## La$_5$Lu$_3$Hf$_8$O$_{28}$ (No. 5)
r2SCANh results
computed band gap with spin-orbit coupling: 5.30 eV
density: 8.50 g/cm³
energy above competing phases: 30 meV/atom